Simulation summary

Crystal; Space group; Method; Minimum optical phonon frequency ω_min at the Γ point (imaginary modes negative) [1/cm]
rhombohedral GdEuO₂; #160; MACE-MPA-0 (machine-learned potential); 68.58